Simulation summary

Within DD-PBE0 on HSE06 geometries, a vacancy of P in zinc-blende GaP (space group F-43m) (charge +2, spin 1/2, about C3v symmetry, nucleus: P with 4 Ga at 2.35 to 2.36 Å, 5.77 Å from the atom with the most spin, mean of 3 alike) (remark: this charge is never the stable one; the isotropic part lacks core polarization) is found to have an isotropic ³¹P hyperfine coupling a of 7.74 MHz and an axial ³¹P hyperfine coupling b (A∥ = a + 2b) of 2.83 MHz.